Computed values

crystal; system; functional; remark; result
monolayer MoSe₂ with an adsorbed Sb_2 cluster; most stable structure located, not reacted with the substrate; rev-vdW-DF2; "the same calculation in r2SCAN+rVV10 missed its lab check; a cluster changed between flat and heaped in this method"; "E_b/n relative to isolated adatoms (positive = attractive) 1.52 eV; energy cost of splitting off one atom as an isolated adatom 3.04 eV; average binding energy per atom of the supported cluster, free-atom reference (positive = bound) 1.85 eV"
supported Cu cluster of 3 atoms on α-SiO₂(101) (cristobalite) with 4.9 single SiOH/nm²; most stable structure located, not reacted with the substrate; PBEsol; "the same calculation in r2SCAN+rVV10 missed its lab check; may include a change of the surface itself; the intact adatom is only metastable"; "E_b/n relative to isolated adatoms (positive = attractive) 1.22 eV; energy cost of splitting off one atom as an isolated adatom 1.22 eV"
2-atom Ta cluster on the Pt(111) surface; most stable structure located, not reacted with the substrate; RPBE; the same calculation in r2SCAN+rVV10 missed its lab check; "E_b/n relative to isolated adatoms (positive = attractive) -0.47 eV; energy cost of splitting off one atom as an isolated adatom -0.94 eV; per-atom energy with the bulk metal as zero 0.49 eV; average binding energy per atom of the supported cluster, free-atom reference (positive = bound) 6.99 eV"
4-atom In cluster on the clean buckled-dimer Ge(100)-p(2×2) surface; most stable structure located, not reacted with the substrate; PBEsol; the same calculation in r2SCAN+rVV10 missed its lab check; "E_b/n relative to isolated adatoms (positive = attractive) 0.27 eV; average binding energy per atom of the supported cluster, free-atom reference (positive = bound) 2.85 eV; binding energy relative to separate adsorbed clusters of 2 and 2 atoms (positive if bound) 0.12 eV"
4-atom Mn cluster on the Ag(111) surface; most stable structure located, not reacted with the substrate; RPBE; the same calculation in r2SCAN+rVV10 missed its lab check; "E_b/n relative to isolated adatoms (positive = attractive) 0.48 eV; energy cost of splitting off one atom as an isolated adatom 0.75 eV; average binding energy per atom of the supported cluster, free-atom reference (positive = bound) 1.89 eV; binding energy relative to separate adsorbed clusters of 2 and 2 atoms (positive if bound) 1.26 eV"
a 5-atom W cluster on bare C54-TiSi2(001); lowest form found, unreacted with the surface; RPBE; "the same calculation in r2SCAN+rVV10 missed its lab check; rests on an intact structure that is metastable against reacting with the surface; the thin slab distorts; the surface is metastable, as it has a lower form"; "E_b/n relative to isolated adatoms (positive = attractive) 1.33 eV; energy cost of splitting off one atom as an isolated adatom 1.57 eV; per-atom energy with the bulk metal as zero 1.57 eV; average binding energy per atom of the supported cluster, free-atom reference (positive = bound) 6.09 eV; binding energy relative to separate adsorbed clusters of 3 and 2 atoms (positive if bound) 2.38 eV"
Al3/H-Si(111), with one H on every top Si atom; most stable structure located, not reacted with the substrate; rev-vdW-DF2; "the same calculation in r2SCAN+rVV10 missed its lab check; the intact adatom is only metastable; rests on an intact structure that is metastable against reacting with the surface; the flat form may be barely stable, or a saddle; the flat form isn't level"; "E_b/n relative to isolated adatoms (positive = attractive) 0.60 eV; energy cost of splitting off one atom as an isolated adatom 0.98 eV"
4-atom zinc cluster on the bare (0001) face of β-Si₃N₄; most stable structure located, not reacted with the substrate; HSE06+D3(BJ)//r2SCAN+rVV10; "the same calculation in r2SCAN+rVV10 missed its lab check; the intact adatom is only metastable; the surface is metastable, as it has a lower form"; E_b/n relative to isolated adatoms (positive = attractive) 0.19 eV
4-atom niobium nucleus on the clean TaC(100) surface; most stable structure located, not reacted with the substrate; r2SCAN+rVV10; this method missed its lab check; "E_b/n relative to isolated adatoms (positive = attractive) 1.51 eV; energy cost of splitting off one atom as an isolated adatom 2.94 eV; per-atom energy with the bulk metal as zero 0.93 eV; average binding energy per atom of the supported cluster, free-atom reference (positive = bound) 5.83 eV; binding energy relative to separate adsorbed clusters of 2 and 2 atoms (positive if bound) 2.34 eV"
2-atom platinum nucleus on the clean TiC(100) surface; most stable structure located, not reacted with the substrate; PBEsol; the same calculation in r2SCAN+rVV10 missed its lab check; "E_b/n relative to isolated adatoms (positive = attractive) 0.33 eV; energy cost of splitting off one atom as an isolated adatom 0.65 eV; per-atom energy with the bulk metal as zero 0.95 eV"
3-atom Mg cluster on H-terminated Ru(0001), H in fcc sites at full monolayer coverage; most stable structure located, not reacted with the substrate; PBEsol; the same calculation in r2SCAN+rVV10 missed its lab check; "E_b/n relative to isolated adatoms (positive = attractive) 0.22 eV; energy cost of splitting off one atom as an isolated adatom 0.52 eV; per-atom energy with the bulk metal as zero -0.04 eV; average binding energy per atom of the supported cluster, free-atom reference (positive = bound) 1.76 eV"
monolayer MoTe₂ with an adsorbed Au_3 cluster; most stable structure located, not reacted with the substrate; rev-vdW-DF2; "the same calculation in r2SCAN+rVV10 missed its lab check; a cluster changed between flat and heaped in this method; the flat form may be barely stable, or a saddle"; "E_b/n relative to isolated adatoms (positive = attractive) 0.71 eV; energy cost of splitting off one atom as an isolated adatom 0.87 eV; per-atom energy with the bulk metal as zero 1.39 eV; average binding energy per atom of the supported cluster, free-atom reference (positive = bound) 1.98 eV"